Calculated properties

## ordered W0.5Mo0.5S2 [P-6m2], substitutional vanadium impurity at the W site, 1 of 4 replaced
r²SCAN+rVV10 results
calculated E_LUMO − E_HOMO: 0.000 eV

## In3P2Sb [P3m1], substitutional Sn impurity at the Sb site (Sn_Sb), 1 of 4 replaced
LDA results
remark: doubtful: the moment doesn't fit the electron count, so bands are partly filled on this k-mesh
calculated E_LUMO − E_HOMO: 0.000 eV

## HfSiC2 [P3m1], neutral missing Hf atom (v_Hf) (site 1 of 3), 36 atoms/cell
SCAN results
remark: doubtful: the moment doesn't fit the electron count, so bands are partly filled on this k-mesh
calculated E_LUMO − E_HOMO: 0.000 eV

## CsRb4Ca2As3 [I4/mmm]
r²SCAN results
calculated E_LUMO − E_HOMO: 0.173 eV

## Ga2Al4PAs5 [P3m1], substitutional Be impurity at the Al site (Be_Al) (site 1 of 4), doped with 6.25% beryllium
PBEsol results
calculated E_LUMO − E_HOMO: 0.000 eV

## TiPtSi [Pnma]
LDA results
calculated E_LUMO − E_HOMO: 0.000 eV

## diamond cubic Si [Fd-3m], neutral Si vacancy, 32-atom cell
r²SCAN results
calculated E_LUMO − E_HOMO: 0.000 eV

## Ge15Si [Pm], neutral Ge vacancy (site 1 of 15), 32-atom cell
GFN1-xTB (tight binding) results
calculated E_LUMO − E_HOMO: 0.000 eV

## ScTeCl, substitutional Si impurity at the Sc site (Si_Sc) in a sheet, in-plane strain ε_xx = ε_yy = +1%, 25% Si
WC results
remark: doubtful: the moment doesn't fit the electron count, so bands are partly filled on this k-mesh
calculated E_LUMO − E_HOMO: 0.000 eV

## HfSn3S7Se [Pm], substitutional In impurity at the Sn site (In_Sn) (site 3 of 3), 1 of 6 replaced
LDA results
calculated E_LUMO − E_HOMO: 0.000 eV

## CdSnSb2 [I-42d], substitutional Au impurity at the Cd site (Au_Cd), biaxial ε_∥ = +0.75% on (001), doping level 1/8
PBE+D3(BJ) results
calculated E_LUMO − E_HOMO: 0.000 eV

## ordered Ba0.5Sr0.5TiO3 [Cm], substitutional P impurity at the O site (P_O) (site 3 of 4), doped with 16.7% phosphorus
r²SCAN results
calculated E_LUMO − E_HOMO: 0.334 eV